- Mg16Si7PoO32 (space group P-43m): r²SCAN0 net moment 0.00 μB per atom